Simulation summary

The reaction MoO2(acac)2 → MoO2(acac)* + acac* (MoO2(acac)2 = bis(acetylacetonato)dioxomolybdenum) on clean Cu(111) (1.48 nm² surface unit cell, gas-phase pressure of 10 Pa) was studied in transition-state theory on optB88-vdW//r2SCAN+rVV10 (remark: r2SCAN+rVV10 missed its lab check on sticking probabilities; a higher saddle may lie on the way; crowded by its periodic images; the saddle may be that of another motion; with estimated vibrations), where its log10 of the rate constant of the reaction from the adsorbed state in s⁻¹ (250 °C) equals -2.2.
Within ωB97M-V//r2SCAN+rVV10, the reaction O-H* + Ru(EtCp)2 → O-Ru(EtCp)* + EtCpH (Ru(EtCp)2 = bis(ethylcyclopentadienyl)ruthenium) at a full inhibitor layer of (tert-butyl)(dimethylamino)dimethylsilane (bound by SiMe2(tBu)(NMe2) + H* → SiC6H15* + C2H7N; 2.1 per nm²) on a-SiO2 with a surface OH coverage of 4.1 per nm² (A = 1.45 nm² per cell) (remark: not checked against measurements; one patch of a glass that a learned potential made; the slab has a lower form) is found to have a reaction energy (from the separated reactants to the adsorbed products) of 1.48 eV.
Mo(CO)6 adsorbed on a full inhibitor layer of trimethoxy(propyl)silane (bound by Si(nPr)(OMe)3 → SiC5H13O2* + CH3O*; 1.7 per nm²), less one molecule per cell, on clean TiN (100) facet (1.78 nm² surface unit cell, gas-phase pressure of 10 Pa) was studied in transition-state theory on optB88-vdW//r2SCAN+rVV10 (remark: not checked against measurements; the adsorbed precursor has a lower state, perhaps behind a barrier; with estimated vibrations), where its log10 of the equilibrium fractional coverage by the intact molecule, ignoring reactions (250 °C) equals -3.6.
Within transition-state theory on optB88-vdW//r2SCAN+rVV10, the reaction O-H* + MoO2Cl2 → O-MoO2Cl* + HCl at a full inhibitor layer of bis(dimethylamino)dimethylsilane (bound by SiMe2(NMe2)2 + H* → SiC4H12N* + C2H7N; 1.7 per nm²), less one molecule per cell, on amorphous HfO2 with 6.7 OH per nm² (1.19 nm² cell, gas at 10 Pa) (remark: not checked against measurements; a lower path may exist; from a constrained structure, not a true saddle; includes a rearrangement of the surface; one patch of a glass that a learned potential made; the top may be a constrained point on the way into the layer; with estimated vibrations) is found to have a Arrhenius activation energy of the reaction from the adsorbed state (400 °C) of 0.83 eV, a log10 of the rate constant of the reaction from the adsorbed state in s⁻¹ (400 °C) of 7.0, a log10 of the reverse rate constant in s⁻¹ (400 °C) of 9.4 and a log10 of the reaction probability per collision (400 °C) of -0.3.